clean Si(001)-(2×1) terraces separated by rebonded SB steps, reaction SiH3Cl(g) → SiH2Cl* + H* (dissociative adsorption) at the two atoms of the upper terrace's last dimer (bare Si and bare Si), 4.73 nm² cell / r2SCAN+rVV10 (remark: the steps were kept buckled, though a level form with spins is lower in some methods) / Si-Si distance at the transition state (a bond that the reaction forms): 2.82 Å / H-Si distance at the transition state (a bond that the reaction forms): 1.66 Å / Si-H distance at the transition state (a bond that the reaction breaks): 1.62 Å / lower bound on the transition state's imaginary frequency: 61 cm-1
C2* → 2 C* on the Al-terminated Al₃Ta(110) surface / RPBE//rev-vdW-DF2 (remark: a much lower path may exist) / activation barrier from the adsorbed reactant: 2.37 eV
M-phase (P21/c) HfO₂ (010) film with 6 layers of metal ions and vacuum on both sides, 1×2 cell, bare / r2SCAN+rVV10 (remark: not checked against measurements; the k-mesh can miss a band edge) / electron affinity (from the bulk band edge, mean of both faces): 3.72 eV
cubic boron arsenide, As-on-B antisite (As_B), charge 0 / r2SCAN (remark: such values missed their lab check, which had only other elements) / initial-state B 1s binding-energy shift from the perfect crystal (mean over 3 atoms 3.4 Å from the defect's centre): 0.11 eV / initial-state B 1s binding-energy shift from the perfect crystal (mean over 6 atoms 3.5 Å from the defect's centre, the lower in value of 2 sorts there): 0.10 eV / initial-state B 1s binding-energy shift from the perfect crystal (mean over 3 atoms 3.5 Å from the defect's centre, the higher in value of 2 sorts there): 0.18 eV
polar orthorhombic (Pca21) Hf0.5Zr0.5O2 with Y on 3.12% of the cation sites and Ta on 3.12% of the cation sites, stress-free, one quasi-random Hf15Zr15YTaO64 cell, uniform polarization reversal with the polar and spacer layers swapping roles / PBEsol (remark: the same calculation in r2SCAN+rVV10 missed its lab check; another path to the same state is lower; real films switch at far lower fields) / intrinsic coercive field from the path's steepest slope (forward): 15.2 MV/cm / intrinsic coercive field from the path's steepest slope (backward): 15.5 MV/cm
a free-standing (011) film of 8 cation layers cut from polar orthorhombic (Pca21) ZrO2, polar axis c, 1×2 cell, with 1 × (O²⁻ added on the positive face and O²⁻ taken off on the negative face) per 76 Å² cell / one-shot HSE06 on r2SCAN+rVV10 orbitals and geometries (remark: not checked against measurements; the k-mesh can miss a band edge) / ionisation energy (polarization's positive face): 6.41 eV / ionisation energy (polarization's negative face): 6.64 eV / electron affinity (polarization's positive face): 1.97 eV / electron affinity (polarization's negative face): 2.19 eV / calculated band gap (counting any surface states): 4.5 eV
uncharged 180° domain wall in an NbOI2-type monolayer of NbOI2, at +4% strain along the metal-oxygen chain axis with the other axis held, started within a pair of chains, two walls per 2 cells / PBEsol (remark: not checked against measurements; the wall may be at a saddle, and functionals differ widely) / wall energy (negative if stripes are preferred): 1.78 meV/Å / peak polar displacement between the walls as a share of the uniform layer's: 0.99
SiMe3(OMe) adsorbed on β-Si3N4(0001) with 6.0 F and 6.0 NH per nm², coverage 0.67 per nm², intact / rev-vdW-DF2//r2SCAN+rVV10 (remark: not checked against measurements) / adsorption energy (negative if bound): -0.43 eV